[r2SCAN+U] NbVO4 [C2/m], (010) surface, ending in NbVO4 over NbVO4, from the bulk band edges: electron affinity = 3.64 eV